{"formula": "pristine Al(111)", "case": "Cl atom (bonded to 2 Al of the surface) of the adsorbed product of the step MoCl4* → MoCl3* + Cl* (earlier: MoCl5 dissociates at its bond to Cl), coverage 0.91 per nm²", "xc": "PBEsol ΔSCF on r2SCAN+rVV10 geometries", "remark": "not checked against measurements; the product may have lower forms", "Cl 2p3/2 binding energy shift relative to Cl bonded to H in gas-phase HCl (work function of the adsorbate-free surface added) [eV]": -4.12}
{"formula": "12-formula-unit anatase TiO2 cell containing 2 In_Ti and 1 oxygen vacancy (V_O)", "case": "lowest arrangement found, stress-free, space group P1, the ideal anatase cell's axes a ≤ b", "xc": "r2SCAN+rVV10", "remark": "this method missed its lab check", "frequency of the a-polarised soft phonon [cm-1]": 131, "soft-mode frequency ωs in the b direction [cm-1]": 84, "polar soft-mode frequency ωSM along c [cm-1]": 365, "soft-mode share of the a-axis lattice permittivity": 0.14, "relative contribution of the soft mode to the lattice dielectric constant along b": 0.11, "soft-mode fraction of the ionic dielectric constant along c": 0.11}
{"formula": "loss of one Cl atom from adsorbed SiClF to the surface, forming SiF* and Cl*, on Si-terminated TaSi2(10-12)", "xc": "r2SCAN+rVV10//rev-vdW-DF2", "remark": "the same calculation in rev-vdW-DF2 missed its lab check; the saddle is mainly another motion than the bond's breaking", "activation energy from the adsorbed reactant [eV]": 0.27}
{"formula": "a stack of α-In2Se3-type Ga2Se3 (fourfold side down), α-In2Se3-type Ga2Se3 (fourfold side up) and α-In2Se3-type Ga2Se3 (fourfold side down) (bottom to top) in AbBcA BaCcB CaAbC stacking", "case": "sites lettered from the bottom, anions in capitals", "xc": "DFT-LDA", "remark": "not checked against measurements", "in-plane lattice constant held at the single-layer value [angstrom]": 3.736, "electrostatic potential offset between vacuum plateaus (top minus bottom) [mV]": -1172.7, "out-of-plane 2D polarization (positive upward) [pC/m]": -10.383}